The recoil ejection of H2O from the surface of amorphous HfO2 with 6.7 OH per nm², then modified (added HCl: 0.8 per nm²) (kick along the outward normal to the group H2O as a whole, which has 1 O-Hf bond to the surface and whose O lies 0.73 Å below the highest atom, 1.19 nm² cell at 0 K, one trajectory after a recoil of 1.911 eV) was studied in r2SCAN molecular dynamics (remark: may be off, as the trajectory didn't conserve energy well; a learned potential made the glass), where its change in potential energy ΔU at t = 11.8 fs equals 0.48 eV, its change in potential energy ΔU at t = 26.8 fs equals 1.01 eV, its change in potential energy ΔU at t = 46.3 fs equals 1.33 eV, its change in potential energy ΔU at t = 68.8 fs equals 1.48 eV, its change in potential energy ΔU at t = 95.8 fs equals 1.50 eV and its change in potential energy ΔU at t = 127.3 fs equals 1.57 eV.

One impact of a neutral 25 eV Ar atom on Si(100)-(2×1) bearing one Cl on each dimer atom, 6.8 per nm² of these then exchanged for F (normal incidence, aim point 0.1 Å from the highest-lying Si, line–atom distances 0.59 Å (F, 1.5 Å above top) and 0.10 Å (Si, at top), 0 K slab, depth = distance below the highest host atom, negative when above) was studied in r2SCAN molecular dynamics (remark: one trajectory, not a mean), where its change in potential energy ΔU at t = 1.2 fs equals -0.01 eV, its change in potential energy ΔU at t = 7.1 fs equals 0.13 eV, its change in potential energy ΔU at t = 13 fs equals 1.76 eV, its change in potential energy ΔU at t = 20.4 fs equals 8.44 eV, its change in potential energy ΔU at t = 30.5 fs equals 2.39 eV and its change in potential energy ΔU at t = 43.4 fs equals 5.41 eV.

The recoil ejection of H2O from the surface of reconstructed OH-terminated a-Al2O3 surface (single trajectory, recoil energy 1.923 eV, whole H2O group kicked along the outward surface normal, 1 O–Al bond to the surface, group's O atom 1.98 Å below the topmost atom, 1.11 nm² cell, 0 K) was studied in r2SCAN molecular dynamics (remark: may be off, as the trajectory didn't conserve energy well; a learned potential made the glass), where its change in potential energy ΔU at t = 13.3 fs equals 0.72 eV, its change in potential energy ΔU at t = 31.3 fs equals 0.89 eV, its change in potential energy ΔU at t = 56.8 fs equals 1.25 eV, its change in potential energy ΔU at t = 86.8 fs equals 1.53 eV, its change in potential energy ΔU at t = 122.8 fs equals 1.44 eV and its change in potential energy ΔU at t = 161.8 fs equals 1.38 eV.

Within r2SCAN molecular dynamics, the recoil ejection of TiCl from the surface of initially bare TiN(100), then modified (added Cl: 5.6 per nm²) (kick along the outward normal to the group TiCl as a whole, which has 5 Ti-N bonds to the surface and whose Ti lies 2.25 Å below the highest atom, 0.71 nm² cell at 0 K, one trajectory after a recoil of 8.294 eV) is found to have a change in potential energy ΔU at t = 157.31 fs of 7.14 eV.

Within r2SCAN molecular dynamics, the recoil ejection of H from the surface of (2×1)-reconstructed Si0.5Ge0.5(100) surface with one H bonded to each dimer atom and 4.9 HCl per nm² added afterward (one trajectory with 3.443 eV imparted along the outward normal to H lying 1.98 Å below the uppermost atom and held to the surface by 1 H-Ge bond, 1.22 nm² surface cell at 0 K) is found to have a change in potential energy ΔU at t = 41.34 fs of 3.22 eV.

One impact of a neutral 15 eV Ar atom on Cl/Cu(111) with 9.1 Cl per nm² added to the bare surface (incident along the normal, aimed at a point 0.1 Å from the highest atom, which is Cl, on a line that passes 0.11 Å from Cl 1.6 Å above the top and 1.10 Å from Cu 0.4 Å below the top, slab at 0 K, depths below the host's highest atom, negative above it) was studied in r2SCAN molecular dynamics (remark: one trajectory, not a mean), where its change in potential energy ΔU at t = 1.3 fs equals -0.01 eV, its change in potential energy ΔU at t = 8.9 fs equals 0.07 eV, its change in potential energy ΔU at t = 16.7 fs equals 1.01 eV, its change in potential energy ΔU at t = 25.1 fs equals 5.73 eV, its change in potential energy ΔU at t = 29.5 fs equals 7.97 eV and its change in potential energy ΔU at t = 58.3 fs equals 5.81 eV.

Within r2SCAN molecular dynamics, the recoil ejection of AlH from the surface of (111) surface of aluminum, initially bare, with 4.8 hydrogen atoms added per square nanometer (single trajectory, E_recoil = 1.689 eV, AlH kicked collectively along the outward normal, 3 Al–Al + 2 Al–H bonds to the surface, Al depth 1.49 Å below the top atom, cell area 0.83 nm², 0 K) is found to have a change in potential energy ΔU at t = 16.19 fs of 0.51 eV, a change in potential energy ΔU at t = 40.39 fs of 1.04 eV, a change in potential energy ΔU at t = 79.67 fs of 1.23 eV and a change in potential energy ΔU at t = 148.91 fs of 1.42 eV.

Within r2SCAN molecular dynamics, one impact of a neutral 25 eV Ne atom on bare Mo(110) (incident along the normal, aimed at a point 0.1 Å from the highest Mo atom, on a line that passes 0.10 Å from Mo at the top and 1.47 Å from Mo 2.1 Å below the top, slab at 0 K, depths below the host's highest atom, negative above it) (remark: one trajectory, not a mean) is found to have a change in potential energy ΔU at t = 0.8 fs of -0.02 eV, a change in potential energy ΔU at t = 5 fs of 0.00 eV, a change in potential energy ΔU at t = 9.3 fs of 0.20 eV, a change in potential energy ΔU at t = 13.5 fs of 2.68 eV, a change in potential energy ΔU at t = 18.4 fs of 21.02 eV and a change in potential energy ΔU at t = 22.1 fs of 7.25 eV.

Within r2SCAN molecular dynamics, one impact of a neutral 25 eV H atom on a-SiO2 with F (reconstructed) (θ = 0° from the surface normal, impact parameter b = 0.56 Å (F, depth 1.4 Å) and 0.92 Å (Si, depth 2.3 Å), T_slab = 0 K, depth = 0 at the topmost host atom, negative above) (remark: one trajectory, not a mean; a learned potential made the glass) is found to have a change in potential energy ΔU at t = 6.2 fs of 4.52 eV, a change in potential energy ΔU at t = 7.2 fs of 3.31 eV, a change in potential energy ΔU at t = 19.7 fs of 8.83 eV, a change in potential energy ΔU at t = 26.8 fs of 20.24 eV, a change in potential energy ΔU at t = 33 fs of 6.86 eV and a change in potential energy ΔU at t = 50.6 fs of 6.02 eV.